DFT results

strained cells' levels (r2SCAN, without spin-orbit coupling) predicts that BaCu₂SiTe₄ (Cc) (temperature: 600, bands: hse06, carriers: holes, doping: 19) has a deformation potential E_def of the valence band of 1.4 eV.

DFT-r2SCAN predicts that B₇O₃N₅ (R3m) has a formation energy of -1.58 eV atom⁻¹.

DFT-r2SCAN predicts that HfTiSnO₆ (P2₁/c) has an atomic volume of 11.4 Å^3/atom.

r2SCAN+rVV10 gives Li₂PtS₂ (Immm) an atomic volume of 18.0 Å^3/atom.

r2SCAN+rVV10 gives ZnSiAs2 (Pna21) a rigidity modulus of 48 GPa and a Young's modulus E of 119 GPa.

r2SCAN+DMFT at 600 K with a fixed double counting gives V₂Co₃Sn₂ (P4̄m2) a sensitivity of the electrical resistivity to a factor-of-ten decrease in the assumed scattering rate of 47 %.

r2SCAN+U gives Ni₅Ge₄O₁₃ (C2) (remark: the magnetic order is undecided) a net magnetization of 0.09 μ_B/atom.

r2SCAN+rVV10 predicts that GaAlSb₂ (P4̄m2) has an atomic volume of 28.8 Å^3/atom.

r2SCAN+rVV10 gives Zn₂Ga₂Te₃ (103) (I4₁/amd) a surface formation energy of 0.57 J m-2.

DFT-HSE06 predicts that Li2ZnTe2 (Fdd2) (carriers: both) has a me* (HSE06, lightest direction) of 0.28 m_e, a largest principal electron effective mass (HSE06) of 0.76 m_e, an assured conduction-band density of states effective mass at the HSE06 level of 0.49 m_e, a HSE06 Fermi surface complexity factor for electrons of 1.1, an assured n-type complexity factor calculated with the HSE06 hybrid functional of 1.1 and a smallest HSE06 direct gap between the first and second conduction bands near the band edge of 0.38 eV.

DFT-HSE06 gives Ba₄Zr₃TiO₁₂ (I4mm) a theoretical band gap with SOC of 4.19 eV, a density of 6.21 g/cc and a decomposition energy (negative if stable) of 10 meV atom⁻¹.

r2SCAN+D4 predicts that AuSbTe3 (R-3m) has a density of 8.32 g/cc, a decomposition energy (negative if stable) of 56 meV atom⁻¹ and an electronic DOS g(EF) of 0.48 per eV per atom.

DFT-r2SCAN gives NaBaAgSiTe₄ (I4̄) an atomic volume of 33.7 Å^3/atom.

Meep, on r2SCAN gives Co₈Sn (I4/mmm) a WGP ER (λ = 248 nm) of 18.1 dB and a TM transmittance of the wire-grid polarizer at 248 nm of 42 %.

DFT-HSE06 gives La2GaSbO7 (Imma) a theoretical Eg (direct) of 3.94 eV and a theoretical band gap with SOC of 3.94 eV.

DFT-HSE06 predicts that arsenolite (As₄O₆) has a theoretical E_gap of 5.40 eV. In experiments on it, the band gap is 4.0 eV (senarmontite type).

DFT-r2SCAN gives VF₂ (Pbca) a bulk modulus B of 99 GPa.

DFT-HSE06 predicts that InGa₇N₈ (P3m1) has a theoretical E_gap of 1.90 eV.

strained cells' stresses (r2SCAN+rVV10) gives Na₂CuSb (Cmcm) (temperature: 600, bands: hse06, carriers: holes, doping: 19) a longitudinal modulus CL as entered in AMSET of 52 GPa.

optB86b-vdW predicts that ThSbI (Pmmn) has an atomic volume of 40.4 Å^3/atom.

DFT-PBEsol predicts that the (103) surface of ThNi2Si2 (I4/mmm) (no spin) has a surface formation energy of 1.68 J m-2.

DFT-HSE06 predicts that Sb₁₂SiO₂₀ (I23) has a theoretical Eg (direct) of 3.77 eV, a density of 6.13 g/cc and a decomposition energy (negative if stable) of 91 meV atom⁻¹.

r2SCAN+U gives perovskite-type CuTa₂O₆ (Pmmm) a rigidity modulus of 104 GPa and a Young's modulus E of 264 GPa.

DFT-r2SCAN gives SnTa₂O₆ (Pc) a formation energy of -2.63 eV atom⁻¹.

DFT-r2SCAN predicts that Li2MgZnTi12N16 (P4/mmm) has an atomic volume of 9.3 Å^3/atom.

DFT-HSE06 predicts that delafossite CuFeO₂ (R3̄m) (temperature: 300) has a Γ_4ph/Γ_total of heat-carrying modes (300 K, BTE, HSE06) of 10.7 % and a thermal-conductivity-weighted median phonon mean free path at 300 K from HSE06 BTE calculations of 124.2 nm.

r2SCAN with the gap of HSE06, with independent particles gives LiBePS₄ (I4̄) a largest principal static electronic refractive index n(0) of 2.23 and a WDD single-effective-oscillator energy Eo of 7.5 eV.

Meep, on r2SCAN with the gap of HSE06 gives ScNbO₄ (I4₁md) a metalens zone efficiency at 365 nm of 83 %.

DFT-HSE06 predicts that Li₄FeH₆ (R3̄c) has a theoretical Eg (direct) of 3.89 eV.

Boltzmann equation in PET-MAD, on a structure that the potential relaxed and DFT didn't gives Cs4SiTe4 (P-43n) (temperature: 300) a MLIP-BTE fraction of phonon thermal conductivity arising from intermode tunneling at 300 K of 33.65 %, a 4ph share of the total scattering rate of heat-carrying phonons at 300 K (phonon BTE with an ML potential) of 6.0 %, a phonon mean free path at 50% cumulative lattice thermal conductivity at 300 K (BTE, machine-learning potential) of 26.0 nm, a lattice thermal conductivity along the a axis at 300 K from the Boltzmann transport equation with a machine learning interatomic potential of 0.46 W/mK, a κph,b (300 K, MLIP + BTE) of 0.46 W/mK and a lattice thermal conductivity along the c axis at 300 K (BTE, MLIP) of 0.46 W/mK.

MPB, on r2SCAN with the gap of HSE06 gives Ca₃Lu₂Ta₂Mo₃O₂₀ (C2/c) a lower wavelength bound of a waveguide's anomalous-dispersion regime of 595 nm.

DFT-r2SCAN gives ZnGa₃Al₄ (P4/mmm) a net magnetization of 0.00 μ_B/atom.